First-principles data

1. ScNb3Re2 (Imm2): PET-OMAD-S (machine-learned potential) heat of formation -0.1 eV/atom
2. SrCaTi2O6 (I-42m), (100) surface, 5.5 Å film: DFT-PBEsol (remark: doubtful: it includes the strain energy of another functional's geometry) specific surface energy 1.0 J m⁻²